Bis(acetylacetonato)dicarbonylruthenium adsorbed on a full inhibitor layer of butanethiol (bound by BuSH → C4H9S* + ½ H2; 5.6 per nm²), less one molecule per cell, on bare (100) face of TiN (1.78 nm² cell) was studied in r2SCAN+rVV10 (remark: its electronic state is in doubt; the reference layer relaxed to a lower form), where its closest C···H contact, C of the molecule to H of an inhibitor equals 2.60 Å, its Ru height of the precursor above the pristine layer's top heavy atom equals 2.8 Å and its net Bader charge of the adsorbed molecule equals -0.01 e.

Within r2SCAN+rVV10, bis(ethylcyclopentadienyl)ruthenium adsorbed on a full inhibitor layer of phenol (bound by phenol + OH* → C6H5O* + H2O; 4.1 per nm²) on amorphous SiO$_2$ with 4.1 OH/nm² (1.45 nm² cell) (remark: one patch of a glass that a learned potential made; the slab has a lower form) is found to have a closest C···H contact, C of the molecule to H of an inhibitor of 2.62 Å, a Ru height of the precursor above the pristine layer's top heavy atom of 0.3 Å and a net Bader charge of the adsorbed molecule of 0.01 e.

Tricarbonyl(trimethylenemethane)ruthenium adsorbed on a full inhibitor layer of butanethiol (bound by BuSH → C4H9S* + ½ H2; 5.0 per nm²) on Mo(110) with a (2×1) array of threefold-coordinated O adatoms at a coverage of 0.5 ML (1.82 nm² cell) was studied in r2SCAN+rVV10, where its closest C···H contact, C of the molecule to H of an inhibitor equals 2.54 Å, its Ru height of the precursor above the pristine layer's top heavy atom equals 1.9 Å and its net Bader charge of the adsorbed molecule equals 0.00 e.

Within r2SCAN+rVV10, dicarbonyl(cyclopentadienyl)cobalt adsorbed on a full inhibitor layer of acetic acid (bound by AcOH → C2H3O2* + ½ H2; 7.6 per nm²), less one molecule per cell, on bare Ru(0001) surface (1.57 nm² cell) is found to have a closest C···H contact, C of the molecule to H of an inhibitor of 2.73 Å, a Co height of the precursor above the pristine layer's top heavy atom of 3.0 Å and a net Bader charge of the adsorbed molecule of 0.00 e.